Calculated properties

crystal & case & functional & remark & result \\
\hline
(0001)-oriented beta-Si₃N₄ with surface concentrations of 6.0 NH₂/nm2 and 6.0 NH/nm2 & reaction N-H* + N-Sn(NMe2)3* → (N)2Sn(NMe2)2* + HNMe2 (later ligand exchange; following N-H* + Sn(NMe2)4 → N-Sn(NMe2)3* + HNMe2; the grafted Sn is bonded to one NH of the surface), A_cell = 1.50 nm² & HSE06-D3(BJ)//r2SCAN+rVV10 with a CCSD(T) cluster correction & r2SCAN+rVV10 missed its lab check on barriers; may be largely strain & activation barrier 1.43 eV; reverse barrier (from the adsorbed products) 1.16 eV \\
α-cristobalite SiO2(101) with 4.9 single silanols per nm² & reaction O-H* + BCl3 + NMe3 → O-BCl2* + NMe3·HCl (first ligand exchange), 1.63 nm² cell & HSE06-D3(BJ)//r2SCAN+rVV10 with a ωB97M-V cluster correction & r2SCAN+rVV10 missed its lab check on barriers; a higher saddle may lie on the way; other bonds change too & activation barrier (from the adsorbed state) 0.91 eV; transition-state energy (relative to the separated reactants) -1.32 eV; reverse barrier (from an intermediate) 1.63 eV; overall barrier (largest rise from any state to a later one, desorption included) 1.63 eV \\